DFT results

At the DFT (PBE) level, SrMn2N2 (space group P-3m1) shows a ΔE<sub>f</sub> of -0.4 eV/atom.
Experimentally, La2S3 (phase not stated) has a band gap of 2.7 eV. At the HSE06 hybrid DFT level, La<sub>2</sub>S<sub>3</sub> (space group Cmcm) shows a calculated band gap E<sub>g</sub> of 1.7 eV.